Calculations on Cd4Sn3S7 (Imm2) with r2SCAN yield a density of 5.513 g/cm³, a mean distance to the nearest neighbour of 2.736 Å, a lattice constant a of 3.941 Å, a lattice constant b of 5.677 Å, a lattice constant c of 27.73 Å and a mean distance from the Cd site to its 6 nearest neighbours of 2.767 Å.